Computed values

Calculations on BiInTe2 (R3m) with DFT-LDA yield a G_Hill of 17.04 GPa, a VRH-averaged elastic modulus E of 43.89 GPa, an elastic constant C11 of 49.22 GPa, an elastic constant C12 of 20.49 GPa, an elastic constant C13 of 26.72 GPa and an elastic constant C33 of 71.01 GPa. Calculations on CdAl2SnO6 (P-3m1) with SevenNet-0+D3(BJ) (machine-learned potential) yield a G_Hill of 48.86 GPa, a VRH-averaged elastic modulus E of 127.5 GPa, an elastic constant C11 of 228.5 GPa, an elastic constant C12 of 104.5 GPa, an elastic constant C13 of 86.59 GPa and an elastic constant C33 of 95.91 GPa. Calculations on Cd2Mg2SeS3 (P1) with DFT (PBEsol) yield a G_Hill of 16.02 GPa, a VRH-averaged elastic modulus E of 43.80 GPa, a highest Gamma-point phonon wavenumber of the calculated cell of 353.6 cm-1, an energy of mixing ΔE_mix (reference states: MgCdS2 and MgCdSe2, both in space group P1) of 3.310 meV atom⁻¹, a Poisson's ratio νH in the Hill approximation of 0.367 and an aggregate compressional wave velocity VP of 4.405 km s⁻¹. With MACE-MPA-0 (machine-learned potential), we obtain for ZnBeMgSe3 (P3m1) a G_Hill of 25.43 GPa, a VRH-averaged elastic modulus E of 66.72 GPa, an elastic constant C11 of 96.60 GPa, an elastic constant C12 of 41.91 GPa, an elastic constant C13 of 33.62 GPa and an elastic constant C33 of 120.9 GPa. Calculations on AgSr2P (R-3m) with PET-OMat-S (machine-learned potential) yield a G_Hill of 15.78 GPa, a VRH-averaged elastic modulus E of 39.52 GPa, an elastic constant C11 of 54.43 GPa, an elastic constant C12 of 16.73 GPa, an elastic constant C13 of 17.02 GPa and an elastic constant C33 of 34.15 GPa. Calculations on ordered Si0.5Ge0.125Sn0.375 (R3) with MACE-MPA-0 (machine-learned potential) yield a G_Hill of 14.93 GPa, a VRH-averaged elastic modulus E of 40.49 GPa, an elastic constant C11 of 63.49 GPa, an elastic constant C12 of 37.36 GPa, an elastic constant C13 of 37.85 GPa and an elastic constant C33 of 68.96 GPa. With PET-MAD-S 1.6 (machine-learned potential), we obtain for TlMgCsF4 (I4mm) a G_Hill of 12.53 GPa, a VRH-averaged elastic modulus E of 33.79 GPa, an elastic constant C11 of 79.61 GPa, an elastic constant C12 of 30.31 GPa, an elastic constant C13 of 20.01 GPa and an elastic constant C33 of 48.16 GPa. Calculations on SnAg2Cu2Sb (P4mm) with MACE-MPA-0 (machine-learned potential) yield a G_Hill of 20.27 GPa, a VRH-averaged elastic modulus E of 55.77 GPa, an elastic constant C11 of 88.39 GPa, an elastic constant C12 of 65.20 GPa, an elastic constant C13 of 63.33 GPa and an elastic constant C33 of 118.4 GPa. With PET-OMat-S (machine-learned potential), we obtain for GePb2C2Sn (P3m1) a G_Hill of 14.06 GPa, a VRH-averaged elastic modulus E of 38.91 GPa, an elastic constant C11 of 118.6 GPa, an elastic constant C12 of 43.76 GPa, an elastic constant C13 of 31.49 GPa and an elastic constant C33 of 71.64 GPa. Calculations on Pd2TiO6 (P-31m) with MACE-MPA-0 (machine-learned potential) yield a G_Hill of 83.02 GPa, a VRH-averaged elastic modulus E of 217.6 GPa, an elastic constant C11 of 321.8 GPa, an elastic constant C12 of 151.7 GPa, an elastic constant C13 of 150.1 GPa and an elastic constant C33 of 214.3 GPa. Calculations on VAg3S3Se (R3m) with PET-OMat-S (machine-learned potential) yield a G_Hill of 13.69 GPa, a VRH-averaged elastic modulus E of 34.49 GPa, an elastic constant C11 of 36.94 GPa, an elastic constant C12 of 11.99 GPa, an elastic constant C13 of 18.94 GPa and an elastic constant C33 of 44.83 GPa. Calculations on Th2HgMgN4 (Pmm2) with DFT (PBEsol) yield a G_Hill of 49.34 GPa, a VRH-averaged elastic modulus E of 127.4 GPa, a Poisson's ratio νH in the Hill approximation of 0.291, an aggregate compressional wave velocity VP of 4.145 km s⁻¹, a speed of sound (shear waves, polycrystal) of 2.249 km s⁻¹ and a Debye temperature ΘD from the average sound velocity of 297.4 K. Calculations on FeRuSc2 (P4/mmm) with HSE06 hybrid DFT (remark: doubtful) yield a G_Hill of 63.37 GPa, a VRH-averaged elastic modulus E of 159.9 GPa, an elastic constant C11 of 214.3 GPa, an elastic constant C12 of 76.08 GPa, an elastic constant C13 of 63.74 GPa and an elastic constant C33 of 178.3 GPa. With PET-OMAD-S (machine-learned potential), we obtain for ZrRuC (P-62m) a G_Hill of 145.9 GPa, a VRH-averaged elastic modulus E of 367.5 GPa, an elastic constant C11 of 442.2 GPa, an elastic constant C12 of 143.5 GPa, an elastic constant C13 of 175.8 GPa and an elastic constant C33 of 412.4 GPa. With PET-OMat-S (machine-learned potential), we obtain for Na2CaPbCl6 (R3) a G_Hill of 9.24 GPa, a VRH-averaged elastic modulus E of 24.47 GPa, an elastic constant C11 of 35.06 GPa, an elastic constant C12 of 18.26 GPa, an elastic constant C13 of 17.62 GPa and an elastic constant C33 of 31.65 GPa. Calculations on Pt2Mn (Immm) with MACE-MPA-0 (machine-learned potential) (remark: not the ground state) yield a G_Hill of 67.52 GPa, a VRH-averaged elastic modulus E of 181.0 GPa, a Poisson's ratio νH in the Hill approximation of 0.340, an aggregate compressional wave velocity VP of 4.134 km s⁻¹, a speed of sound (shear waves, polycrystal) of 2.035 km s⁻¹ and a Debye temperature ΘD from the average sound velocity of 275.2 K.